First-principles data

r²SCAN predicts that an H atom (of a hydroxyl; nearest O at 0.978 and 1.86 Å; its O has Zn at 2.06 Å (which has 4 O), In at 2.11 Å (5 O), Zn at 2.26 Å (5 O)) at interstitial H (charge +1; as a hydroxyl; nearest metals Zn at 2.2 Å, Ga at 2.4 Å, Zn at 2.6 Å, Zn at 2.7 Å and In at 2.7 Å) in amorphous InGaZnO4 cooled from the melt at 270 K/ps (remark: such values missed their lab check, which had only other elements; a learned potential made the glass) has a quadrupole coupling C_Q of ²H of 0.247 MHz and a field-gradient asymmetry η of 0.13.